[r2SCAN meta-GGA] InGaZnO₄ (amorphous, low density, 4.75 g/cm³), O atom (bonded to 3 In; 3.05 Å from the defect) at an O vacancy holding one H (charge +1; as H on metal; the missing O was bonded to 3 In; nearest metals In at 2.0 Å, In at 2.2 Å, In at 2.3 Å, Ga at 3.2 Å and Zn at 3.6 Å) (remark: such values missed their lab check; a learned potential made the glass): ¹⁷O QCC (C_Q) = 5.80 MHz, EFG tensor asymmetry = 0.08
[ωB97M-V//ωB97X-D3(BJ)] breakup of the free RuH₂(PF₃)₄⁻ ion into separated RuH₂(PF₃)₃ and PF₃⁻ fragments (remark: not checked against measurements): D(0 K) = 2.90 eV
[ωB97X-D3(BJ)] reactant complex of the gas-phase reaction Hf(MeCp)2(CH3)2 + Si(OH)2(OSiH3)2 → Hf(OSi(OH)(OSiH3)2)(MeCp)(CH3)2 + MeCpH, singlet; second reactant: a molecular model of a geminal silanol; surface modeled: silica; MeCpH: 1-methylcyclopentadiene: distance between the H and C atoms that become bonded in the reaction = 3.03 Å, hydrogen-carbon bond order from Mayer analysis for the bond that the reaction forms = 0.00
[harmonic transition-state theory on RPBE//rev-vdW-DF2] the reaction CF* → C* + F* on Mo(110): lg(k_fwd/s⁻¹) at 200 °C = 5.1, lg(k_fwd/s⁻¹) at 300 °C = 6.4, lg(k_fwd/s⁻¹) at 400 °C = 7.4, common logarithm of the rate constant of the back reaction in s⁻¹ per site, at 300 °C and unit coverages = -4.0
[HSE06-D3(BJ)//r²SCAN+rVV10] NiCl2(10-14), reaction Ni(acac)* + Cl* + Hacac(g) → Ni(acac)2* + HCl(g) at a top Ni atom (originally bonded to 5 Cl), 1.44 nm² cell (remark: not checked against measurements): reaction energy of the ligand's uptake = 0.33 eV
[PBEsol on HSE06 geometries] (001)Si/Al₂O₃ structure, model's 4 Al atoms bonded to six O in the amorphous Al2O3 in a stack (remark: atoms' shifts narrowly missed their lab check; one small model of the interface; the frozen core made Al's shifts 12% off in test molecules): mean initial-state Al 2p binding energy shift relative to the average in the amorphous Al₂O₃ interior = -0.06 eV, minimum initial-state Al 2p core-level shift relative to the mean line inside the amorphous Al₂O₃ = -0.42 eV, highest initial-state Al 2p binding energy shift with respect to the average inside the a-Al₂O₃ = 0.31 eV
[rev-vdW-DF2] adsorbed CH₂CNHC on Co(0001) (remark: this method missed its lab check): formation energy E_f with respect to gaseous CH₄, NH₃ and H₂ = 4.13 eV
[r²SCAN + harmonic transition-state theory] regular Si-Si bond near the SiO₂/Si₀.₇₅Ge₀.₂₅(001) interface with Si₀.₇₅Ge₀.₂₅ strained to Si, 1.6 Å into the Si0.75Ge0.25 from interface 1, total charge +1, reaction: Si-H-Si → Si-Si + H on a nearby anion (remark: one path at one site in one model; the products have a lower arrangement; only H's modes are counted; no tunnelling; not checked against measurements): ratio of reverse rate constants for H and D, k_r(H)/k_r(D), at 125 °C = 4.9, ratio of reverse rate constants for H and D, k_r(H)/k_r(D), at 400 °C = 2.7
[PBE0-D3(BJ)//ωB97X-D3(BJ)] the reactant complex of the gas-phase ligand exchange InCl3 + SiH2Cl2 → InHCl2 + SiHCl3, singlet (remark: not checked against measurements): 298 K enthalpy referenced to the isolated reactants = -33.7 kJ/mol
[rev-vdW-DF2] a 4-atom Co cluster on bare β-Si3N4(0001), lowest form found, unreacted with the surface (remark: the same calculation in r2SCAN+rVV10 missed its lab check; the surface is metastable, as it has a lower form): energy gain per atom on clustering of isolated adatoms (positive if clustering is favorable) = 0.08 eV, energy cost of splitting off one atom as an isolated adatom = -0.08 eV, formation energy per atom relative to the bulk metal = 0.56 eV, E_b/n relative to isolated gas-phase atoms (positive = bound) = 4.61 eV, reaction energy for dissociation into adsorbed fragments of 2 and 2 atoms = 0.26 eV
[transition-state theory on rev-vdW-DF2//r²SCAN+rVV10] bare Si(001)-2×1 surface with one Ge atom occupying the closest equivalent top-layer position that has no bond to the site, reaction SiH3CH3(g) → SiH2CH3* + H* (dissociative adsorption) at the two atoms of one dimer (bare Si and bare Si), 2.36 nm² cell (remark: r2SCAN+rVV10 missed its lab check on barriers): log10 of the rate coefficient in s⁻¹ for crossing the barrier out of the adsorbed state at 800 °C = 10.5, log10 of the rate coefficient in s⁻¹ for crossing the barrier out of the adsorbed state at 1000 °C = 10.8
[harmonic transition-state theory on r²SCAN+rVV10//rev-vdW-DF2] the reaction NH3* + Br* → NH2* + HBr* on Mo/N-terminated β-Mo2N(001) (remark: the same calculation in rev-vdW-DF2 missed its lab check on barriers): common logarithm of the rate constant of the back reaction in s⁻¹ per site, at 300 °C and unit coverages = 12.5
[r2SCAN meta-GGA] amorphous In-Ga-Zn oxide (In:Ga:Zn = 1:3:2), O atom (bonded to 1 In, 1 Ga and 1 Zn; 3.25 Å from the defect) at interstitial H (charge +1; as a hydroxyl; nearest metals Ga at 2.3 Å, Zn at 2.4 Å, Zn at 2.7 Å, Zn at 2.7 Å and Ga at 3.2 Å) (remark: not checked against measurements; a learned potential made the glass; without the cell's charged background, about 0.2 eV higher per unit of positive charge; with the core hole its sign may differ): initial-state contribution to the O 1s binding energy shift from the average over O atoms in the defect-free film = -0.09 eV, initial-state O 1s core-level shift (CLS) from the same atom's binding energy in the pristine structure = 0.07 eV
[r²SCAN ΔSCF] α-quartz GeO₂, F at the O position, charge -1, atom: O with 2 Ge at 1.73 to 1.86 Å, 2.7 Å from the defect (remark: such values missed their lab check): O 1s core-level shift relative to the perfect crystal = -1.61 eV, initial-state term of ΔE_B(O 1s) (defective minus perfect crystal) = -1.34 eV, final-state relaxation contribution to the O 1s BE shift from the perfect-lattice value = -0.27 eV
[rev-vdW-DF2//r²SCAN+rVV10] pristine Cu(111), inhibitor layer of tris(dimethylamino)(methyl)silane (bound by SiMe(NMe2)3 → SiC7H20N3* + ½ H2), 1.48 nm² cell (remark: r2SCAN+rVV10 missed its lab check on layers' densities and losses; the full layer is unfavourable at 200 °C and 100 Pa; this layer may not form): saturation density of molecules, until sites are exhausted or further molecules bind over 0.5 eV more weakly than the first = 2.7 molecules per nm²
[PBEsol ΔSCF on r²SCAN+rVV10 geometries] bare α-Al2O3(0001), surface Al atom (bonded to 3 O, and to F of the adsorbate; 0.5 Å above the adsorbate-free surface's top heavy atom) beside reacted HF (split into F (on Al) and H (on O)), coverage 0.73 per nm² (remark: its lab check passed, but had no case like this; its calibration, in a metal, may not carry over; other products may be lower): Al 2p3/2 core-level binding energy (CLBE, from the surface's pre-adsorption vacuum level, aligned to one measured peak) = 78.48 eV
[a collision-limit estimate on PBE0-D3(BJ)] gas-phase reaction RuF6 → RuF5 + F (remark: not checked against measurements): log10(k∞,max/s⁻¹) at 200 °C = -0.9, log10(k∞,max/s⁻¹) at 300 °C = 2.3, log10(k∞,max/s⁻¹) at 400 °C = 4.5
[r2SCAN meta-GGA] NTi (space group #225), isolated 1.8 nm thick (110) slab, 12 atomic layers, 300 K, current along [001] (remark: not checked against measurements; magnetic here, unlike the bulk, perhaps spuriously; functionals differ widely on its moments): ballistic conductance per unit width = 23.2 G₀/nm, ballistic electrical conductance divided by cross-section area = 1.00 ×10¹⁵ S/m², ballistic conductance per unit area relative to bulk = 0.889, σ/σ_bulk (same constant τ) = 0.737, relative contribution of the higher-conductance spin channel to the ballistic conductance = 50 %
[B2GP-PLYP-D3(BJ)//ωB97X-D3(BJ)] gas-phase dissociative ionization e⁻ + Me2S → SMe⁺ + CH3 + 2 e⁻, parent molecule: dimethyl sulfide (remark: not checked against measurements): thermochemical threshold at 0 K = 12.12 eV
[HSE06 hybrid DFT] GaN, Ga vacancy, charge -1, spin 1, about Cs symmetry, nucleus: Ga with 4 N at 1.92 to 1.95 Å, 1.92 Å from the atom with the most spin, mean of 4 alike (remark: the isotropic part lacks core polarization): gallium-69 hyperfine parameter along the principal axis of weakest coupling = -50.0 MHz, middle principal value of A(⁶⁹Ga) by magnitude = -51.2 MHz, ⁶⁹Ga principal hyperfine coupling constant (largest in magnitude) = -51.7 MHz
[r²SCAN+rVV10] wurtzite AlN with Zn on 8.33% of the cation sites and Hf on 8.33% of the cation sites, (0001) film at +2% biaxial strain, one quasi-random Al40Zn4Hf4N48 cell: ECN(Al) = 4.0, average length of bonds to Al = 1.911 Å, ECN(Zn) = 3.9, average length of bonds to Zn = 2.058 Å, ECN(Hf) = 4.1, average length of bonds to Hf = 2.055 Å
[r²SCAN+rVV10 with HSE06 band edges] CdTe, Pt at the Cd position, with chemical potentials relative to the elements of 0 eV for Pt and 0 eV for Cd (remark: not checked against measurements): formation energy E_f of the defect with charge +1 for a Fermi level at the top of the valence band = 1.98 eV, formation energy E_f of the defect with charge 0 for a Fermi level at the top of the valence band = 2.30 eV, formation energy E_f of the defect with charge -1 for a Fermi level at the top of the valence band = 3.36 eV, formation energy E_f of the defect with charge -2 for a Fermi level at the top of the valence band = 4.98 eV, formation energy with the Fermi level at midgap = 2.30 eV
[B3LYP-D4/C-PCM] third transition state in the aqueous cleavage of the Si-O bond of SiF2-O in the ring SiF2O(SiH2O)4 (a cluster model of SiO2) by water (helped by H3PO4), 3 further explicit waters, etchant at 1 mol/L, associative path; at this point: Si-O breaks: d(Si–O) for the bond to the leaving group = 2.183 Å, modulus of the imaginary frequency ω_i = 108 1/cm
[r²SCAN+rVV10] one Rh atom on free-standing pristine monolayer 1H-MoS₂, at 4% biaxial tension (remark: this method missed its lab check): maximum binding energy over all sites, relative to the free atom (positive = bound) = 3.22 eV, energy of the transition state for crossing the sheet, with the free atom as zero = -1.29 eV, energy relative to bulk Rh at its deepest site = 2.57 eV, energy relative to bulk Rh at the transition state for passing through = 4.50 eV
[RPBE-D3//r²SCAN+rVV10] HNEtMe adsorbed on amorphous HfO2 with 6.7 OH per nm², coverage 0.84 per nm², intact (remark: not checked against measurements; one small patch, and a learned potential made the glass): ΔE_ads (negative means binding) = -1.25 eV
[ωB97X-D3(BJ)] protonolysis reaction PtCl₂(CO)₂(g) + CH₃OH(g) → Pt(CH₃O)Cl(CO)₂(g) + HCl(g): molar reaction entropy Δ_rS at T = 298 K and p = 1 bar = -21.1 J/(mol K), zero-point energy correction to the reaction enthalpy = -9.3 kJ/mol
[r²SCAN+rVV10] free-standing (01-12)-cut membrane of corundum-structured Ga₂O₃ (R-3c) comprising 3 cationic layers, indexed on a 5.0 × 5.0 × 13.4 Å cell, bare (remark: not checked against measurements): surface energy σ (mean of both faces) = 1.91 J/m^2, energy relative to the bulk β (C2/m) phase = 1055.0 meV per cation, energy of the crystal that it was cut from relative to the bulk β (C2/m) phase = -1.3 meV per cation, size of the vacuum-level shift from one face to the other = 1.39 eV
[B2GP-PLYP-D3(BJ)//ωB97X-D3(BJ)] gas-phase dissociative electron attachment e⁻ + SbH2(SMe) → SbH(SMe)⁻ + H (remark: not checked against measurements): thermochemical threshold at 0 K = 1.13 eV
[ωB97X-D3(BJ)] gaseous TiF(NMe2)⁻, doublet, anion of: (dimethylamido)fluorotitanium: Ti–F separation = 1.850 Å, Ti–N separation = 1.959 Å, angle between the Ti–F and Ti–N bonds = 138 deg
[ωB97X-D3(BJ)] gaseous RhFCl⁺, triplet, cation of: chlorofluororhodium (remark: a ground state's spin is unsure): zero-point vibrational energy = 0.093 eV
[RPBE ΔSCF on r²SCAN+rVV10 geometries] clean Si-Co-Si trilayer-terminated CoSi₂(111), surface Si atom (bonded to 3 Co and 2 Si, and to O of the adsorbate; 1.4 Å below the adsorbate-free surface's top heavy atom) beside reacted N2O (split into N2 (on Co) and O (on Si)), coverage 0.91 per nm² (remark: its lab check passed, but had no case like this; other products may be lower): Si 2p3/2 core-level binding energy (CLBE, Fermi-level reference, aligned to one measured peak) = 99.97 eV, E_B(Si 2p3/2) − E_B(substrate Si 2p3/2) = 0.47 eV
[HSE06 hybrid DFT] alpha-quartz SiO2 (space group P3221), Be on Si's site, charge -1, spin 1/2, about C1 symmetry, nucleus: O with 2 Si at 1.61 to 1.63 Å, 4.8 Å from the atom with the most spin: isotropic ¹⁷O HFCC = -7.95 MHz, anisotropic ¹⁷O hyperfine coupling constant b (A∥ = a + 2b) = -3.91 MHz, e²qQ/h for ¹⁷O = -5.60 MHz, asymmetry parameter of the electric-field-gradient (EFG) tensor = 0.09, Voronoi spin population of the atom = 0.021 electrons, site-projected net spin of s character (PAW sphere) = 0.001 electrons